compound, symmetry, method, transient electron drift velocity averaged over the initial 50 nm at 100 kV/cm and 600 K [10⁷ cm/s], electron drift velocity at 100 kV/cm and 600 K [10⁷ cm/s]
MgGeAs2, I-42d, ensemble Monte Carlo (on r²SCAN's valleys corrected by HSE06), 0.40, 0.21